| formula | space group | case | method | remark | result |
|---|---|---|---|---|---|
| Zr6InAl | P4/mmm | - | DFT-PBEsol | - | density of electronic states g(E) within roughly 0.4 eV on either side of the Fermi level 0.894 states/eV per atom |
| DyAg2In | Fm-3m | - | DFT-PBEsol | doubtful: the cells may be in different spin or electronic states, so their differences needn't come from the stated change | density of electronic states g(E) within roughly 0.4 eV on either side of the Fermi level 1.746 states/eV per atom; spin polarization near E_F -77.16 % |
| YMnNi4 | F-43m | - | hybrid DFT (HSE06) | - | density of electronic states g(E) within roughly 0.4 eV on either side of the Fermi level 0.411 states/eV per atom; spin polarization near E_F -37.25 %; maximum local spin moment 4.415 μB |
| AlIn3N2As2 | Pm | neutral As(In) (site 2 of 6), calculated in a cell of 32 atoms | DFT-PBEsol | - | density of electronic states g(E) within roughly 0.4 eV on either side of the Fermi level 0.119 states/eV per atom |
| ScTiCu4In2 | P4/mmm | neutral In vacancy (site 1 of 2), 32-atom cell | DFT (LDA) | - | density of electronic states g(E) within roughly 0.4 eV on either side of the Fermi level 0.438 states/eV per atom |
| Y2Rh3Si | P63/mmc | - | DFT-PBEsol | - | density of electronic states g(E) within roughly 0.4 eV on either side of the Fermi level 0.510 states/eV per atom; G_Hill 68.94 GPa; E_Hill 180.4 GPa; elastic modulus C11 281.9 GPa; elastic modulus C12 81.39 GPa; elastic modulus C13 104.5 GPa |
| Cr2WV | P4/mmm | - | optB86b-vdW | - | density of electronic states g(E) within roughly 0.4 eV on either side of the Fermi level 0.632 states/eV per atom |
| Cu3AsS4 | P-43m | Pd substituting for As, 1 in 4 | TM | - | density of electronic states g(E) within roughly 0.4 eV on either side of the Fermi level 0.471 states/eV per atom |